* MnFe2Ni(11-20) surface in P3m1, 3.7 Å film: r2SCAN+rVV10 total magnetic moment per atom 2.72 μB per atom
* Co2Pt2Ni4Si3Ge in I4mm: r2SCAN meta-GGA formation energy from the elements -0.41 eV per atom
* Ir2Ni in Pnma, (001) surface, 15.8 Å film: HISS work function Φ 5.17 eV
* ordered Ge0.25Si0.75(1 1 0) surface in I-42d, 15.5 Å film, hydrogen-capped: LAK VBM depth below vacuum 4.78 eV
* hcp gold(11-20) surface in P6_3/mmc, 7.2 Å film: DFT-LDA (remark: doubtful: the k-mesh, or the interpolation on it, may be too coarse) work function Φ 5.36 eV; vs expt.: Au (phase not stated): work function 5.1 eV (typical value, very clean surface)
* Ca2BiO4 in I4_1/amd: DFT (PBEsol) D(E) averaged from about 0.4 eV below to about 0.4 eV above EF 0.346 states/eV per atom
* Ta4CN3 in P-6m2: r2SCAN meta-GGA D(E) averaged from about 0.2 eV below to about 0.2 eV above EF 0.338 states/eV per atom
* InGaAl3As5 in Cm, neutral As vacancy (VAs) (site 2 of 5), 30-atom cell: r2SCAN meta-GGA theoretical energy separation between the highest filled and lowest empty states 0.000 eV
* zinc-blende gallium antimonide, C incorporated on the Ga sublattice (CGa), 1 in 16: SevenNet-0 (machine-learned potential) ΔE_sub 3.38 eV
* VSi2O6 in C2/c, (001) surface, 5.0 Å film: r2SCAN+rVV10 (remark: doubtful: it includes the strain energy of another functional's geometry) surface formation energy 1.77 J/m2
* CaNi4O8 in R-3m, S substituting for O (site 1 of 2), 1 in 16: DFT (PBEsol) (remark: doubtful: the moment doesn't fit the electron count, so bands are partly filled on this k-mesh) D(E) averaged from about 0.4 eV below to about 0.4 eV above EF 0.509 states/eV per atom, spin polarisation in the vicinity of the Fermi level 33.62 %, M_tot per cell 3.393 μB, highest spin moment of any atom 1.292 μB
* CuAg3Zn2Sn2S8 in P1: DFT (PBEsol) VRH shear modulus G 19.32 GPa, Young's modulus E in the Hill approximation 52.73 GPa, frequency of the highest optical mode at Γ in the computed cell 353.7 cm-1, energy of mixing ΔE_mix (reference states: Cu2ZnSnS4 and Ag2ZnSnS4, both in space group Pmc21) 3.980 meV/atom, Poisson's ratio νH in the Hill approximation 0.365, longitudinal wave speed cL in a polycrystal 4.321 km s⁻¹
* palladium ditelluride in Pa-3, Bi incorporated on the Te sublattice (BiTe), 1 in 16: r2SCAN meta-GGA cell parameter a 6.665 angstrom, avg. dopant–NN distance (4 neighbors) 2.857 angstrom, volumetric strain based on volume per atom 0.538 %
* Fe5Ge3 in Im-3m: WC theoretical bandgap 0.00 eV
* HfSn2S4Se2 in C2/m: rVV10 formation energy from the elements -0.74 eV per atom
* RhPtPd4, film with its surfaces parallel to the (001) planes, about 13 Å thick (on the ordered crystal's own axes), with Ag for the outermost Pd: r2SCAN meta-GGA D(E) averaged from about 0.2 eV below to about 0.2 eV above EF 1.079 states/eV per atom, spin polarisation in the vicinity of the Fermi level -52.85 %, highest spin moment of any atom 1.456 μB
* SrZnCl4(0 0 1) surface in I4_1/a, 14.3 Å film: r2SCAN meta-GGA electron affinity 2.71 eV
* CoCu3Al6(11-20) surface in P3m1, 6.1 Å film: WC D(E) averaged from about 0.2 eV below to about 0.2 eV above EF 0.402 states/eV per atom
* Mg2Mo3O8 in P6_3mc, Ga incorporated on the Mo sublattice (GaMo), 1 in 6: DFT-LDA (remark: doubtful: it includes the strain energy of another functional's geometry) ΔE_sub 1.39 eV
* 4Hb-TaS2 in P63/mmc, Cl substituting for S (site 1 of 2), 1 in 24: rVV10 D(E) averaged from about 0.4 eV below to about 0.4 eV above EF 0.570 states/eV per atom
* zinc aluminate spinel in Fd-3m, Be incorporated on the Zn sublattice (BeZn), 1 in 8: HSE06 hybrid DFT theoretical widest band gap in the vicinity of the Fermi level 6.190 eV, theoretical energy separation between the highest filled and lowest empty states 6.190 eV
* AuSnAs(1 0 0) surface in C2, 13.3 Å film: optB88-vdW work function Φ 5.02 eV
* MgZr3N4 in I4/mmm: r2SCAN+D3(BJ) D(E) averaged from about 0.2 eV below to about 0.2 eV above EF 0.212 states/eV per atom
* Zr5InPb3 in P63/mcm, Ge substituting for In, 1 in 4: HSE06 hybrid DFT D(E) averaged from about 0.4 eV below to about 0.4 eV above EF 0.503 states/eV per atom
* wurtzite-stannite CZGS, Pt incorporated on the Cu sublattice (PtCu), 1 in 8: HSE06 hybrid DFT (remark: doubtful) theoretical widest band gap in the vicinity of the Fermi level 1.039 eV; vs expt.: undoped Cu2ZnGeS4 (wurtz-stannite, Pmn21): band gap 2.14 eV (indirect, E parallel to b, extrapolated to 0 K, polarised optical absorption)
* A15 V3Ni, Ti incorporated on the Ni sublattice (Ti_Ni), 1 in 8: vdW-DF-cx (remark: doubtful: it includes the strain energy of another functional's geometry) ΔE_sub 1.02 eV
* PdTe2O5 in C2/c, Nb substituting for Te, 1 in 8: MS2 (remark: doubtful: it includes the strain energy of another functional's geometry) ΔE_sub -3.23 eV
* La2CuSi(11-20) surface in R3m, 8.4 Å film: HSE06 hybrid DFT (remark: doubtful: it includes the strain energy of another functional's geometry) surface formation energy 0.94 J/m2
* LaCoBC in P4/nmm: r2SCAN meta-GGA D(E) averaged from about 0.4 eV below to about 0.4 eV above EF 0.674 states/eV per atom, spin polarisation in the vicinity of the Fermi level -63.88 %, highest spin moment of any atom 1.064 μB
* AgBi2Se3Cl(0 1 0) surface in P2_1/m, 6.1 Å film: MS1 theoretical bandgap 1.35 eV
* PdAl5 in I4/mcm, Ni incorporated on the Pd sublattice (NiPd), 1 in 8: mBEEF D(E) averaged from about 0.4 eV below to about 0.4 eV above EF 0.255 states/eV per atom
* SrMgAgAl2(0 1 0) surface in Imm2, 9.0 Å film: r2SCAN meta-GGA (remark: doubtful) D(E) averaged from about 0.2 eV below to about 0.2 eV above EF 0.594 states/eV per atom